Calculated properties

Formula, Case, Method, "Mean O charge state from Bader partitioning, positive for electron loss [e]"
polar orthorhombic (Pca21) Hf0.5Zr0.5O2 with Zn on 3.12% of the cation sites and compensating vacancies on 1.56% of the O sites, "(001) film at +2% biaxial strain, one quasi-random Zr16Hf15ZnO63 cell", r2SCAN+rVV10, -1.35